First-principles data

BaSrPb2Br8 (Pmmm) / r2SCAN+rVV10 / average volume per atom 33.9 Å^3/atom
C$_4$H$_{16}$B$_{10}$ (C2/c) / r2SCAN+rVV10 / rate of change of the band gap with pressure -167 meV/GPa / computed band gap volume deformation potential 1.78 eV / computed a$_V$ (lowest direct gap) 1.78 eV / bulk modulus 10.6 GPa
NpRb$_3$Se$_4$ (P2/c) / r2SCAN+rVV10 / largest spin magnetic moment in an atom-centered sphere 2.67 Bohr magnetons
Y$_2$LaTe$_3$ (Immm) / r2SCAN+rVV10 / bare Drude plasma energy 4.63 eV / lowest unscreened intraband plasma energy over electric-field directions 3.82 eV / ħω of the lowest plasmon 15.31 eV / plasmonic figure of merit −ε′/ε″ at 633 nm 0.42 / solar absorptance α$_s$ (opaque) 47 % / light transmittance τ$_v$ of a 10 nm layer 73 %
MgPt9Sn2 (P4/mmm) / DFT (r2SCAN) / ΔE$_f$ -0.48 eV atom⁻¹
KAmO2(CO3) (P63/mmc) / DFT (r2SCAN) / convex hull distance ΔE$_{hull}$ 20 meV/atom / E$_{coh}$ per atom 5.29 eV atom⁻¹ / D$_{calc}$ 5.57 g cm⁻³ / SOC-corrected formation energy -2.208 eV atom⁻¹
W$_2$As$_3$ (P2$_1$/m) / DFT (r2SCAN) / ΔE$_f$ -0.04 eV atom⁻¹
Ce2Ac3UN6 (C2/m) / hybrid DFT (HSE06) / computed VBM–CBM gap 0.00 eV
Cd$_2$HgCl$_6$ (C2/m) / hybrid DFT (HSE06) / computed minimum direct band gap 4.02 eV / computed SOC-corrected band gap 3.76 eV / computed direct band gap with SOC 3.99 eV
NpTh$_2$BaN$_5$ (Immm) / DFT (r2SCAN) / ΔE$_f$ -1.55 eV atom⁻¹
Au$_5$Ba$_8$Ge (I$\bar{4}$) / DFT (r2SCAN) / ħω_p 1.32 eV / root-mean-square Fermi velocity 1.82 ×10⁵ m/s / product of electrical resistivity ρ and carrier mean free path λ 55.9 ×10⁻¹⁶ Ω m² / lowest free-carrier plasma energy 1.23 eV / maximum plasma frequency 1.48 eV / ρλ along the most favorable axis 45.8 ×10⁻¹⁶ Ω m²
BaRhAl6 (P4/mmm) / DFT (r2SCAN) / real part of the dielectric function at 633 nm -1.9 / absorptive part ε$_2$ of the complex permittivity for 633 nm light 15